{"compound": "a-In–Ga–Zn–O with cation ratio In:Ga:Zn = 2:1:1", "system": "O atom (neighbours Ga at 1.86 Å (which has 4 O), Zn at 2.04 Å (5 O), In at 2.18 Å (6 O), In at 2.46 Å (6 O)), pristine structure from quench run 7, 1 eV line broadening, absolute energy scale set by the measured peak of ZnO", "method": "r2SCAN with half a core hole", "remark": "such values missed their lab check; a learned potential made the glass", "onset energy of the oxygen K-edge NEXAFS spectrum at the 0.25 Mb level [eV]": 531.78, "center of gravity of the O K-edge absorption from 528 to 548 eV [eV]": 538.66, "O K-edge NEXAFS peak energy (sole peak) [eV]": 537.8}
{"compound": "amorphous In-Ga-Zn oxide (In:Ga:Zn = 2:3:1)", "system": "O atom (neighbours Ga at 1.96 Å (which has 4 O), In at 2.22 Å (5 O), In at 2.27 Å (5 O), In at 2.30 Å (6 O); 2.42 Å from the defect) at an O vacancy (charge +2; the missing O was bonded to 4 In; nearest metals In at 2.2 Å, In at 2.4 Å, In at 2.6 Å, Ga at 2.7 Å and In at 2.8 Å), 1 eV broadening, energy scale calibrated to ZnO's measured peak", "method": "LAK with a full core hole on r2SCAN geometries", "remark": "such values missed their lab check; a learned potential made the glass", "onset energy of the oxygen K-edge NEXAFS spectrum at the 0.25 Mb level [eV]": 531.88, "center of gravity of the O K-edge absorption from 528 to 548 eV [eV]": 538.29, "O K-edge XANES peak energy (peak 1 of 4) [eV]": 533.2, "O K-edge XAS peak position (peak 2 of 4) [eV]": 537.0, "hν at O K-edge XAS peak 3 of 4 [eV]": 543.7, "position of the 4th of 4 absorption peaks at the O K edge [eV]": 547.0}
{"compound": "a-In–Ga–Zn–O with cation ratio In:Ga:Zn = 1:1:2", "system": "O atom (neighbours Zn at 1.88 Å (which has 3 O), Zn at 1.93 Å (5 O), Zn at 1.94 Å (4 O); 3.32 Å from the defect) at an O vacancy (charge 0; the missing O was bonded to 2 In and 2 Zn; nearest metals Zn at 1.7 Å, In at 2.0 Å, In at 2.1 Å, Zn at 2.4 Å and In at 3.2 Å), 1 eV broadening applied, energy calibrant: measured ZnO peak", "method": "LAK with a full core hole on r2SCAN geometries", "remark": "such values missed their lab check; a learned potential made the glass", "onset energy of the oxygen K-edge NEXAFS spectrum at the 0.25 Mb level [eV]": 531.60, "center of gravity of the O K-edge absorption from 528 to 548 eV [eV]": 538.50, "O K-edge XANES peak energy (peak 1 of 3) [eV]": 534.8, "O K-edge XAS peak position (peak 2 of 3) [eV]": 537.5, "hν at O K-edge XAS peak 3 of 3 [eV]": 542.7}
{"compound": "amorphous InGaO_x (In/Ga = 1/2)", "system": "O atom (of a hydroxyl; neighbours Ga at 1.85 Å (which has 4 O), In at 2.15 Å (6 O); H at 0.974 Å; 0.97 Å from the defect) at interstitial H (charge +1; as a hydroxyl; nearest metals Ga at 2.4 Å, In at 2.6 Å, In at 2.7 Å, In at 3.0 Å and Ga at 3.1 Å), 1 eV broadening applied, energy calibrant: measured ZnO peak", "method": "r2SCAN with half a core hole", "remark": "such values missed their lab check; a learned potential made the glass", "onset energy of the oxygen K-edge NEXAFS spectrum at the 0.25 Mb level [eV]": 534.15, "center of gravity of the O K-edge absorption from 528 to 548 eV [eV]": 540.35, "O K-edge NEXAFS peak energy (sole peak) [eV]": 539.3}